- orthorhombic Ru₂Tm₃Ge₃ [Cmcm]: r²SCAN absorption cross section per unit volume of a small sphere in water from 400 to 700 nm 14 μm²/μm³, absorption cross section per unit volume of a small sphere in water from 700 to 1350 nm 5.2 μm²/μm³
- Sc6Mg2CN [Fm-3m]: r²SCAN absorption cross section per unit volume of a small sphere in water from 400 to 700 nm 15 μm²/μm³, absorption cross section per unit volume of a small sphere in water from 700 to 1350 nm 5.2 μm²/μm³
- rhombohedral YCaTeSe [R3m]: r²SCAN+rVV10 absorption cross section per unit volume of a small sphere in water from 400 to 700 nm 9.3 μm²/μm³, absorption cross section per unit volume of a small sphere in water from 700 to 1350 nm 25 μm²/μm³
- L21 SnFeRh₂: r²SCAN absorption cross section per unit volume of a small sphere in water from 400 to 700 nm 11 μm²/μm³, absorption cross section per unit volume of a small sphere in water from 700 to 1350 nm 3.7 μm²/μm³